[PBEsol] Hf4CoAg (space group No. 123), (101) surface plane, 9.1 Å film (remark: doubtful): maximum site-projected spin moment = 0.114 μB